## tetragonal Sr₂PtNSb [No. 123], Y substituting for Sr (YSr), 1 in 12
LDA results
remark: doubtful: it includes the strain energy of another functional's geometry
substitutional energy: -0.12 eV

## rhombohedral MgCN₂ [No. 166], Bi substituting for Mg (BiMg), 1 in 8
r²SCAN results
substitutional energy: 6.84 eV

## rhombohedral Sc₂Sb₂S₃Se₃ [No. 160], Cl substituting for S (ClS) (site 1 of 3), 1 in 12
r2SCAN+D3(BJ) results
substitutional energy: 0.08 eV

## monoclinic Mo₄Co₄GeSi₃ [No. 5], Al substituting for Si (AlSi) (site 1 of 2), 1 in 9
r2SCAN+SOC results
remark: doubtful: it includes the strain energy of another functional's geometry
substitutional energy: 0.10 eV